DFT results

formula & space group & case & theory & remark & axial hyperfine parameter b of ⁹¹Zr (defined by A∥ = a + 2b) [MHz] \\
\hline
HfZrO4 & Pc & F on O's site next to F on O's site, polar orthorhombic phase, Hf and Zr in alternate (001) planes, charge +1, spin 1/2, on the O site with 1 Hf and 2 Zr at a mean 2.11 Å and the O site with 2 Hf and 1 Zr at a mean 2.11 Å, about C1 symmetry, nucleus: Zr with 7 O at 2.06 to 2.26 Å, 3.42 Å from the atom with the most spin & r2SCAN on HSE06 geometries & hardly checked against measurements for such a metal; this charge is never the stable one; the orbital term is left out, and may be large; the isotropic part lacks core polarization; in a test radical the isotropic part was over 25% off the all-electron value & 1.32 \\
monoclinic ZrO2 & P21/c & N on O's site next to Ta on Zr's site, charge -1, spin 1/2, on the O site with 4 Zr at a mean 2.21 Å, about C1 symmetry, nucleus: Zr with 6 O at 2.07 to 2.32 Å and 1 N at 2.19 Å, 3.26 Å from the atom with the most spin & DFT-HSE06 & hardly checked against measurements for such a metal; the isotropic part lacks core polarization & 2.07 \\